DFT results

At the HSE06 level, Al3B2P3Sb2 (R3m) (fixed Al3B2P3As2 cell) shows a density of states within about 0.2 eV of the Fermi energy of 0.097 states/eV per atom.
At the TM level, HfTa3CN3 (Amm2) shows a density of states within about 0.2 eV of the Fermi energy of 0.298 states/eV per atom.
At the r2SCAN+SOC level, Ta2VN3 (Cm) (on the lattice of Ta2NbN3) shows a density of states within about 0.2 eV of the Fermi energy of 0.059 states/eV per atom.
At the r2SCAN level, Hg2Cd3 (C2/m) (remark: doubtful: it relaxed to a cell whose proportions differ from the given one's by over 8%) shows a density of states within about 0.2 eV of the Fermi energy of 0.304 states/eV per atom.
According to mBEEF, CuAg (Pmmn) has a density of states within about 0.2 eV of the Fermi energy of 0.283 states/eV per atom and a mean carrier speed at the Fermi energy of 10.28 10⁵ m/s.
At the HSE12s level, YHfZr2 (Cmmm) shows a density of states within about 0.2 eV of the Fermi energy of 1.271 states/eV per atom and a mean carrier speed at the Fermi energy of 3.872 10⁵ m/s.
At the HSE06 level, Sc2TiN (Immm) shows a density of states within about 0.2 eV of the Fermi energy of 0.428 states/eV per atom and a mean carrier speed at the Fermi energy of 3.887 10⁵ m/s.
At the BLYP level, AlNiP (P63/mmc) shows a density of states within about 0.2 eV of the Fermi energy of 0.461 states/eV per atom.
According to r2SCAN, Cu5Ga (Cmmm) ((001) biaxial strain, ε_∥ = +2%, ε_⊥ = 0) has a density of states within about 0.2 eV of the Fermi energy of 0.312 states/eV per atom, a total energy per atom referenced to zero strain of 9.390 meV per atom and a direction-averaged in-plane stress σ_ip (positive for tension) of 5.885 GPa.
According to r2SCAN+SOC, RhCu5 (R32) has a density of states within about 0.2 eV of the Fermi energy of 0.434 states/eV per atom.
At the optB88-vdW level, Ta2Nb2CN3 (Pmm2) shows a density of states within about 0.2 eV of the Fermi energy of 0.420 states/eV per atom.
At the LDA (VWN) level, Hg4SSe3 (R-3m) (remark: doubtful) shows a density of states within about 0.2 eV of the Fermi energy of 0.474 states/eV per atom.